Calculated properties

We ran DFT-PBEsol on titanium tin nitride (Ti3Sn2N2) in R-3m and found that its heat of formation is -1.16 eV/atom. When NaMo2O4F5 in C2 is calculated with HSE06+D3, the heat of formation is -2.24 eV/atom. When VAgOF4 in P2_1/c is calculated with DFT-r2SCAN, the heat of formation is -2.47 eV/atom. When Y4SrSi3O13 in P1 is calculated with DFT-r2SCAN, the heat of formation is -3.56 eV/atom. We ran DFT-r2SCAN on FePd in P-3m1 and found that its heat of formation is -0.07 eV/atom. We ran r2SCAN+rVV10 on (CH4)3(S6) in P1 (no spin) and found that its heat of formation is -0.17 eV/atom. We ran HSEsol on CaLaAlO4 in I4mm and found that its heat of formation is -3.40 eV/atom. We ran r2SCAN+rVV10 on CsBa4Sn4 intermetallic in Pmmn and found that its heat of formation is -0.74 eV/atom. When LiInI3 in R-3 is calculated with optB88-vdW, the heat of formation is -0.76 eV/atom. When barium nickel nitride (BaNi30N6) in Cmmm is calculated with DFT-r2SCAN, the heat of formation is 0.04 eV/atom. When calcium neodymium gallium oxide (CaNd2Ga2O7) in Cmc2_1 is calculated with DFT-r2SCAN, the heat of formation is -2.93 eV/atom. We ran r2SCAN+U on Cu2MoO4 in P4/nbm and found that its heat of formation is -1.25 eV/atom. We ran r2SCAN+rVV10 on CdP8N14 in Cmce and found that its heat of formation is -0.53 eV/atom. We ran r2SCAN+rVV10 on silver rhodium telluride (AgRhTe4) in Cmcm and found that its heat of formation is -0.05 eV/atom. When Mg2Al4C4H in P3m1 (no spin) is calculated with DFT-r2SCAN, the heat of formation is -0.05 eV/atom. When AsO in P21/c is calculated with r2SCAN+rVV10, the heat of formation is -0.91 eV/atom.